Simulation summary

At the optB88-vdW//r²SCAN+rVV10 level, the reaction OH* + OctSH → C8H17S* + H2O (OctSH = 1-octanethiol) on a-HfO₂ slab with 6.7 surface OH per nm² (2.39 nm² of surface per supercell) (remark: not checked against measurements; one patch of a glass that a learned potential made) shows a reaction energy (from the separated reactants to the adsorbed products) of -1.25 eV, a reaction energy (from the separated reactants to the separated products) of -0.33 eV, a reaction energy (from the separated reactants to the separated products, with the surface annealed) of -0.56 eV and a desorption energy of the gaseous product of 0.92 eV.

According to optB88-vdW//r²SCAN+rVV10, the reaction Ru(cymene)* + H2 → Ru(H2)* + cymene on amorphous MoO3 with 4.1 OH per nm² (a model of molybdenum's native oxide), carrying the product of Ru(cymene)(chd) → Ru(cymene)* + chd (1.46 nm² of surface per supercell) (remark: not checked against measurements; a structure isn't fully relaxed; its electronic state is in doubt; one patch of a glass that a learned potential made; the precursor's own reaction is doubtful) has a reaction energy (from the separated reactants to the separated products) of 1.60 eV.